When BeHgZnS3 (Imm2, no. 44) is calculated with DSH, the theoretical band gap is 2.8 eV.